Computed values

Task: estimate the r2SCAN meta-GGA result for Er2Mg2Ru intermetallic (I4/mmm).
Answer: first-neighbor distance r(Er–Ru) 2.88 Å and nearest-neighbour spacing d(Mg–Mg) 3.07 Å

Task: estimate the r2SCAN meta-GGA result for barium platinum silicide (BaPtSi4) (C2/m).
Answer: nearest-neighbour spacing d(Si–Si) 2.39 Å, first-neighbor distance r(Pt–Si) 2.43 Å and first-neighbor distance r(Ba–Si) 3.18 Å

Task: estimate the r2SCAN+U result for CsBe2MoF8 (R-3).
Answer: first-neighbor distance r(Be–F) 1.48 Å, first-neighbor distance r(Mo–F) 2.07 Å and first-neighbor distance r(Cs–F) 3.05 Å

Q: What does r2SCAN meta-GGA give for SrZnIn2 (Cmcm)?
A: The first-neighbor distance r(Zn–In) is 2.68 Å and the first-neighbor distance r(Sr–Zn) is 3.45 Å.

Q: What does r2SCAN meta-GGA give for Sr2Pd3In intermetallic (P6_3/mmc)?
A: The first-neighbor distance r(Pd–In) is 2.81 Å and the first-neighbor distance r(Sr–Pd) is 3.25 Å.

Task: estimate the r2SCAN meta-GGA result for yttrium zinc silicide (Y2Zn5Si) (Cmcm).
Answer: first-neighbor distance r(Zn–Si) 2.41 Å, nearest-neighbour spacing d(Zn–Zn) 2.48 Å and first-neighbor distance r(Y–Zn) 3.00 Å

Task: estimate the r2SCAN meta-GGA result for zirconium platinum sulfide (Zr3PtS) (Cmcm).
Answer: first-neighbor distance r(Zr–S) 2.50 Å and first-neighbor distance r(Zr–Pt) 2.74 Å

Task: estimate the r2SCAN+rVV10 result for strontium lead uranium selenide (SrPb2USe6) (R3).
Answer: first-neighbor distance r(U–Se) 2.68 Å, first-neighbor distance r(Pb–Se) 2.97 Å and first-neighbor distance r(Sr–Se) 3.02 Å

Q: What does r2SCAN meta-GGA give for manganese rhodium germanide (MnRhGe) (P-62m)?
A: The first-neighbor distance r(Rh–Ge) is 2.46 Å and the first-neighbor distance r(Mn–Ge) is 2.66 Å.

Q: What does r2SCAN+rVV10 give for Ba6Te3SeBr2 (C2/m)?
A: The first-neighbor distance r(Ba–Se) is 3.30 Å, the first-neighbor distance r(Ba–Te) is 3.39 Å and the first-neighbor distance r(Ba–Br) is 3.40 Å.

Q: What does r2SCAN+rVV10 give for Cs4Sc6CCl13 (I4_1/amd)?
A: The first-neighbor distance r(Sc–C) is 2.24 Å, the first-neighbor distance r(Sc–Cl) is 2.57 Å and the first-neighbor distance r(Cs–Cl) is 3.38 Å.

Q: What does r2SCAN meta-GGA give for La2HfN2S2 (I4/mmm)?
A: The first-neighbor distance r(Hf–N) is 2.12 Å, the first-neighbor distance r(Hf–S) is 2.60 Å and the first-neighbor distance r(La–N) is 2.75 Å.

Q: What does r2SCAN meta-GGA give for manganese titanium sulfide (Mn2TiS4) (Imma)?
A: The first-neighbor distance r(Mn–S) is 2.36 Å and the first-neighbor distance r(Ti–S) is 2.44 Å.

Q: What does r2SCAN meta-GGA give for MgAgZn2 intermetallic (P4mm)?
A: The nearest-neighbour spacing d(Zn–Zn) is 2.63 Å, the first-neighbor distance r(Ag–Zn) is 2.73 Å and the first-neighbor distance r(Mg–Zn) is 2.84 Å.

Task: estimate the r2SCAN meta-GGA result for sodium lithium indium fluoride (Na3Li3In2F12) (Ia-3d).
Answer: first-neighbor distance r(Li–F) 1.85 Å, first-neighbor distance r(In–F) 2.08 Å and first-neighbor distance r(Na–F) 2.41 Å

Task: estimate the r2SCAN+rVV10 result for LaSbSe (Imm2).
Answer: nearest-neighbour spacing d(Sb–Sb) 2.96 Å and first-neighbor distance r(La–Se) 3.06 Å

Q: What does r2SCAN meta-GGA give for ScMoO4Cl (P4/nmm)?
A: The first-neighbor distance r(Mo–O) is 1.76 Å, the first-neighbor distance r(Sc–O) is 2.07 Å and the first-neighbor distance r(Sc–Cl) is 2.46 Å.

Task: estimate the r2SCAN+rVV10 result for francium neptunium bromide (FrNpBr6) (R-3m).
Answer: first-neighbor distance r(Np–Br) 2.68 Å and first-neighbor distance r(Fr–Br) 3.85 Å

Q: What does r2SCAN meta-GGA give for Na2VOF5 (P1)?
A: The first-neighbor distance r(V–O) is 1.60 Å, the first-neighbor distance r(V–F) is 1.82 Å and the first-neighbor distance r(Na–F) is 2.19 Å.

Q: What does r2SCAN+rVV10 give for cesium potassium iodide (Cs5KI6) (C2/m)?
A: The first-neighbor distance r(K–I) is 3.60 Å and the first-neighbor distance r(Cs–I) is 3.79 Å.

Task: estimate the r2SCAN meta-GGA result for La6Si2N (P2_1/c).
Answer: first-neighbor distance r(La–N) 2.56 Å and first-neighbor distance r(La–Si) 3.08 Å

Task: estimate the r2SCAN+rVV10 result for C16H14N4O6 (C2/c).
Answer: first-neighbor distance r(H–N) 1.02 Å, first-neighbor distance r(C–H) 1.08 Å, first-neighbor distance r(C–O) 1.24 Å and nearest-neighbour spacing d(C–C) 1.38 Å

Task: estimate the r2SCAN+rVV10 result for cesium uranium neptunium sulfide (Cs3UNp2S6) (C2/m).
Answer: first-neighbor distance r(U–S) 2.82 Å, first-neighbor distance r(Np–S) 2.83 Å and first-neighbor distance r(Cs–S) 3.48 Å

Q: What does r2SCAN+U give for ScWF6 (R-3)?
A: The first-neighbor distance r(Sc–F) is 2.02 Å and the first-neighbor distance r(W–F) is 2.07 Å.

Task: estimate the r2SCAN meta-GGA result for CsBa2IO6 (R-3).
Answer: first-neighbor distance r(I–O) 1.89 Å, first-neighbor distance r(Ba–O) 2.66 Å and first-neighbor distance r(Cs–O) 2.89 Å

Task: estimate the r2SCAN+U result for rubidium lithium neptunium bromide (RbLiNpBr5) (C2/c).
Answer: first-neighbor distance r(Li–Br) 2.52 Å, first-neighbor distance r(Np–Br) 2.90 Å and first-neighbor distance r(Rb–Br) 3.43 Å

Q: What does r2SCAN meta-GGA give for Yb6TeO12 (R-3)?
A: The first-neighbor distance r(Te–O) is 1.94 Å and the first-neighbor distance r(Yb–O) is 2.15 Å.

Task: estimate the r2SCAN meta-GGA result for MnNiCuGa intermetallic (F-43m).
Answer: first-neighbor distance r(Mn–Cu) 2.53 Å, first-neighbor distance r(Mn–Ni) 2.53 Å and first-neighbor distance r(Ni–Ga) 2.53 Å

Q: What does r2SCAN+rVV10 give for PtGeO4 (C2/m)?
A: The first-neighbor distance r(Ge–O) is 1.90 Å and the first-neighbor distance r(Pt–O) is 2.01 Å.

Q: What does r2SCAN meta-GGA give for Cs3KAu3 (C2/m)?
A: The nearest-neighbour spacing d(Au–Au) is 2.92 Å, the first-neighbor distance r(K–Au) is 3.31 Å and the first-neighbor distance r(Cs–Au) is 3.48 Å.

Task: estimate the r2SCAN+rVV10 result for La4SnBiSe2 (P2/m).
Answer: first-neighbor distance r(La–Se) 3.12 Å, first-neighbor distance r(La–Sn) 3.19 Å and first-neighbor distance r(La–Bi) 3.23 Å

Task: estimate the r2SCAN+rVV10 result for rubidium thallium thorium chloride (RbTlThCl6) (P-31c).
Answer: first-neighbor distance r(Th–Cl) 2.69 Å, first-neighbor distance r(Tl–Cl) 3.19 Å and first-neighbor distance r(Rb–Cl) 3.28 Å